First-principles data

NbTaC (P3m1), (11-20) facet, 6.3 Å thick layer by GGA-PBE => calculated energy band gap 0.00 eV